Simulation summary

amorphous indium gallium zinc oxide with an atomic ratio of In:Ga:Zn = 1:3:6, In atom (neighbours O at 2.09, 2.09, 2.13, 2.23 and 2.40 Å; nearest metal Zn at 3.02 Å; 5.68 Å from the defect) at an O vacancy (charge +1; the missing O was bonded to 1 Ga and 2 Zn; nearest metals Zn at 1.8 Å, Ga at 1.8 Å, Ga at 2.8 Å, Zn at 2.9 Å and Zn at 3.4 Å)
functional: HSE06 on r²SCAN geometries
remark: not checked against measurements; a learned potential made the glass; it may ionize in a larger cell; this method's Ga and In couplings were 30 to 70% too small in two measured radicals; the isotropic part lacks core polarization; this form is never the stable one in HSE06
isotropic hyperfine constant A$_{iso}$ of ¹¹⁵In: 46.3 MHz
smallest-magnitude principal value of the ¹¹⁵In hyperfine tensor: 45.8 MHz
¹¹⁵In HFCC (intermediate-magnitude principal component): 45.9 MHz
principal hyperfine parameter A$_{ii}$ of ¹¹⁵In (largest in magnitude): 47.3 MHz

aqueous In(OH)2(H2O)-OSi(OH)3, before any attack on the bond shown by the dash
functional: B3LYP-D4/C-PCM
In-O bond distance (bond to the leaving group): 2.059 angstrom

SiH$_3$Cl/Cu(111) adsorption system
functional: r²SCAN+rVV10//rev-vdW-DF2
remark: the same calculation in rev-vdW-DF2 missed its lab check on binding energies
harmonic free energy of adsorption at 10 Pa and 200 °C: 0.34 eV
harmonic free energy of adsorption at 10 Pa and 300 °C: 0.58 eV
harmonic free energy of adsorption at 10 Pa and 400 °C: 0.82 eV

gas-phase dissociative electron attachment e⁻ + SiMe2Ph → SiMe2 + Ph⁻
functional: PBE0-D3(BJ)//ωB97X-D3(BJ)
remark: not checked against measurements
thermochemical onset at 0 K: 2.40 eV